Computed values

formula & symmetry & case & experiment & functional & calculated bandgap [eV] \\
\hline
NiAs-type SnCu & P6$_3$/mmc & ε_[0001] = -1.5%, uniaxial & - & r²SCAN+SOC & 0.00 \\
monoclinic GaAl$_5$P$_5$Sb & Cm & - & - & HSE06@PBE & 1.39 \\
tetragonal MnFeCo$_6$ & P4/mmm & ε_[110] = -1.6%, uniaxial & - & DFT (LDA) & 0.00 \\
2H-WS$_2$ & - & - & band gap = 1.4 eV (2H, bulk, indirect) & GW (G₀W₀@PBE) & 1.40 \\